DFT results

| formula | space group | method | remark | bulk modulus divided by modulus of rigidity | longitudinal sound velocity v_L [km/s] | transverse elastic wave velocity v_t [km/s] | mean sound velocity v_m [km/s] | characteristic Debye temperature Θ [K] | amorphous limit of the lattice thermal conductivity [W m-1 K-1] |
|---|---|---|---|---|---|---|---|---|---|
| K2PbO3 | Cmc2_1 | r²SCAN | - | 2.35 | 3.76 | 1.96 | 2.19 | 247 | 0.61 |
| Na2U(PO4)2 | P-3 | r²SCAN+U | - | 2.53 | 4.38 | 2.23 | 2.50 | 303 | 0.81 |
| LiAlAs2O7 | C2 | r²SCAN | - | 2.20 | 6.85 | 3.64 | 4.07 | 549 | 1.6 |
| Ca3Fe7Si6O24 | P1 | r²SCAN+U | - | 2.01 | 7.85 | 4.29 | 4.78 | 649 | 1.9 |
| ZnGaPS | R3m | r²SCAN | - | 1.76 | 5.92 | 3.37 | 3.74 | 411 | 0.96 |
| RbNdTe2 | R-3m | r²SCAN+rVV10 | - | 1.66 | 3.23 | 1.87 | 2.07 | 182 | 0.34 |
| SrCaPdZn | R3m | r²SCAN+rVV10 | metallic, and in good metals electrons carry most of the heat | 2.64 | 3.29 | 1.65 | 1.85 | 177 | 0.38 |
| ScMg5Pd4 | P4/mmm | r²SCAN | metallic, and in good metals electrons carry most of the heat | 2.63 | 4.68 | 2.35 | 2.63 | 304 | 0.78 |
| ordered Hf0.5Ti0.5Ge2 | Amm2 | r²SCAN | metallic, and in good metals electrons carry most of the heat | 1.53 | 5.11 | 3.02 | 3.35 | 388 | 0.94 |
| C6H4CuN4O2 | P21/c | r²SCAN+rVV10 | - | 2.74 | 3.89 | 1.93 | 2.17 | 296 | 0.91 |
| TiNb5Ru10B4 | P4/m | r²SCAN | metallic, and in good metals electrons carry most of the heat | 1.80 | 7.06 | 3.99 | 4.44 | 560 | 1.5 |
| U3Co7B2 | P63/mmc | r²SCAN | metallic, and in good metals electrons carry most of the heat | 1.99 | 4.97 | 2.73 | 3.04 | 393 | 1.1 |
| perovskite CrPuO3 | - | r²SCAN+U | - | 2.02 | 5.71 | 3.12 | 3.48 | 459 | 1.3 |
| Cd2ZnPuO6 | R3 | r²SCAN | - | 3.58 | 4.78 | 2.16 | 2.43 | 311 | 0.93 |
| Mo12NiSi3 | Pmmm | r²SCAN | metallic, and in good metals electrons carry most of the heat | 1.92 | 6.97 | 3.87 | 4.31 | 526 | 1.4 |
| Y3In2Al | P4/mmm | r²SCAN | metallic, and in good metals electrons carry most of the heat | 2.31 | 4.20 | 2.20 | 2.46 | 249 | 0.55 |
| Mg3PtZn | Pmmn | r²SCAN | metallic, and in good metals electrons carry most of the heat | 2.57 | 4.17 | 2.11 | 2.36 | 267 | 0.67 |
| RbTl2Ga3F12 | R-3m | r²SCAN | - | 2.24 | 3.22 | 1.70 | 1.90 | 227 | 0.59 |
| YAgSeS | Cmm2 | r²SCAN | - | 2.16 | 4.37 | 2.33 | 2.61 | 272 | 0.62 |
| Sr2CoF6 | P2_1/c | r²SCAN+U | - | 1.97 | 4.10 | 2.26 | 2.52 | 306 | 0.80 |
| Ba4Ir3NbO12 | R-3m | r²SCAN | - | 2.63 | 5.09 | 2.56 | 2.87 | 356 | 0.99 |
| NbNiCuZn | P4mm | r²SCAN | metallic, and in good metals electrons carry most of the heat | 2.74 | 5.32 | 2.63 | 2.96 | 372 | 1.1 |
| Y3Ni2B2N3 | I4/mmm | r²SCAN | metallic, and in good metals electrons carry most of the heat | 1.61 | 7.47 | 4.35 | 4.83 | 628 | 1.7 |
| Hf2FeAu | P4/mmm | r²SCAN | metallic, and in good metals electrons carry most of the heat | 3.23 | 3.83 | 1.79 | 2.02 | 231 | 0.61 |